First-principles data

[r²SCAN-D4//ωB97X-D3(BJ)] gas-phase dissociative electron attachment e⁻ + tBuSH → tBu⁻ + SH, parent molecule: tert-butanethiol (remark: not checked against measurements): thermochemical threshold energy at 0 K = 2.97 eV
[rev-vdW-DF2] N(CH3)2* + SiCl* formation from SiClN(CH3)2* on the (210) plane of TiSi with a terminating Si layer (unit cell edges b < c < a) (remark: this method missed its lab check; the saddle has no imaginary mode on a rigid slab): activation barrier from the adsorbed reactant = 1.05 eV
[transition-state theory with Eckart tunneling on r²SCAN-D4//ωB97X-D3(BJ)] the gas-phase reaction HfCl4 + Si(NH2)4 → Hf(NH2)Cl3 + SiCl(NH2)3, second reactant: a molecular model of an amino group; surface modeled: silicon nitride (remark: not checked against measurements; the pair has a much lower bound form, so the molecule may stay on the site instead; another of the model's groups binds in the highest saddle, which may lie too low; overstated, as the saddle lies below the reactants; the pair may be trapped as a complex): log10 of the rate constant in cm³ molecule⁻¹ s⁻¹ (100 °C, high-pressure limit) = -13.9, log10 of the rate constant in cm³ molecule⁻¹ s⁻¹ (200 °C, high-pressure limit) = -14.4, log10 of the rate constant in cm³ molecule⁻¹ s⁻¹ (300 °C, high-pressure limit) = -14.7, log10 of the rate constant in cm³ molecule⁻¹ s⁻¹ (400 °C, high-pressure limit) = -14.9
[HSE06] CuAu-I GaAlAs2, N_{As} defect, alloy with an ordered atomic arrangement: distance from the N atom to its nearest neighbour, Al (charge 0) = 1.97 Å, displacement of the N atom from the lattice site (charge 0) = 0.05 Å